Simulation summary

Crystal & Symmetry & Case & Theory & Remark & ε$_s$ & expt. \\
\hline
ordered Ba$_{0.25}$Sr$_{0.5}$Ca$_{0.25}$Te & Cmmm, no. 65 & - & PBEsol & - & 12 & - \\
KNaOsO4 & I-4 & - & r2SCAN & - & 5 & - \\
LaO$_8$ScTa$_2$ & C2 & -2% (100) biaxial strain & r2SCAN & - & 29 & - \\
LaBiO$_2$Te & I4mm, no. 107 & - & PBEsol & doubtful & 58 & - \\
hexagonal Y$_2$O$_3$ & P-3m1, no. 164 & strained +5.4% in shear between [0001] and [11-20] & r2SCAN+D3(BJ) & - & 18 & unstrained Y2O3 (cubic, Ia-3): static permittivity = 15 \\
Sr$_2$ZnO$_2$Br$_2$ & C2/m, no. 12 & +0.5% biaxial strain parallel to (100) & r2SCAN & - & 11 & - \\
Sr$_2$PtH$_4$ & I4/mmm, no. 139 & - & BLYP+D3(BJ)-ATM & - & 14 & - \\
Rb$_2$PbCd$_2$Se$_4$ & C2/m, no. 12 & uniaxial ε_[010] = +3%, ε$_⊥$ = 0 & PBEsol & - & 25 & - \\
27R-SiC & - & +1.6% (0001) biaxial strain, out-of-plane dimension fixed & r2SCAN & - & 10 & unstrained SiC (hexagonal (α), P63mc): static permittivity = 10 \\
ordered Sr$_{0.25}$Ca$_{0.75}$O & Pm-3m, no. 221 & +3% biaxial strain parallel to (001) & PBEsol+D3(BJ) & - & 29 & - \\
Ca$_4$As$_2$HI & R-3m, no. 166 & - & PBEsol & - & 23 & - \\
TeO$_2$ & Fdd2, no. 43 & - & PBEsol & doubtful: it relaxed to a cell whose proportions differ from the given one's by over 8% & 18 & TeO2 (P41212): static permittivity = 23.4 (single crystal, 298 K) \\
Rb$_2$SCl$_6$ & Fm-3m, no. 225 & uniaxial ε_[111] = +1%, ε$_⊥$ = 0 & PBEsol+D3(BJ) & - & 8 & - \\
Ga$_7$As$_6$P & I-4m2, no. 119 & - & PBEsol & doubtful & 15 & - \\
Cs2SiH6 & Fm-3m & - & PBEsol & - & 6 & - \\
K2WO2F4 & C2/m & - & r2SCAN+D3(BJ)-ATM & - & 9 & - \\
RbHgInF$_6$ & P312, no. 149 & - & r2SCAN & - & 6 & - \\
RbCl$_2$F & P4/mmm, no. 123 & - & r2SCAN & doubtful: two programs disagree under PBEsol & 27 & - \\
Be$_3$Mg$_2$CdSe$_6$ & C2, no. 5 & - & PBEsol & - & 9 & - \\
delafossite ScCuO2 & R-3m & -0.8% uniaxial strain along [1-100] & PBEsol & - & 14 & - \\
PbZn$_3$SeTe$_3$ & Pmm2, no. 25 & using the PbCd$_3$SeTe$_3$ cell parameters & r2SCAN & - & 15 & - \\
anatase TiO2 & I41/amd & +1.5% uniaxial strain along [100] & r2SCAN+D3(BJ) & - & 52 & unstrained TiO2 (anatase, I41/amd): static permittivity = 31 (298 K, at 1 MHz) \\
InWN3 & P21/m & - & r2SCAN & doubtful: the cell may not be fully relaxed & 24 & - \\
ordered In$_{0.2}$Ga$_{0.2}$Al$_{0.6}$N & R3m, no. 160 & - & PBEsol & doubtful & 10 & - \\